First-principles data

Ta₆Nb₃Ru (space group P2₁/m, monoclinic) / r²SCAN / ρλ along the worst axis 11.2 ×10⁻¹⁶ Ω m²
SrCa₂Pt₉ (space group R3̄m, rhombohedral) / r²SCAN / ρλ along the worst axis 39.7 ×10⁻¹⁶ Ω m²
Hf₃ZrZn₄ (space group P4/mmm, tetragonal) / r²SCAN / ρλ along the worst axis 48.3 ×10⁻¹⁶ Ω m²
CdCrSnS₄ (space group Imma, orthorhombic) / r²SCAN / ρλ along the worst axis 48.9 ×10⁻¹⁶ Ω m² / current spin polarization 4 %
Mg8In2Ga (space group Immm) / r²SCAN / ρλ along the worst axis 17.6 ×10⁻¹⁶ Ω m²
Pa₃Pd₂Si₄ (space group C2/m, monoclinic) / r²SCAN / ρλ along the worst axis 38.3 ×10⁻¹⁶ Ω m²
YScGa (space group Pnma, orthorhombic) / r²SCAN / ρλ along the worst axis 48.8 ×10⁻¹⁶ Ω m² / current spin polarization 36 %
MgZr₁₂Al₃ (space group P4/mmm, tetragonal) / r²SCAN / ρλ along the worst axis 17.7 ×10⁻¹⁶ Ω m²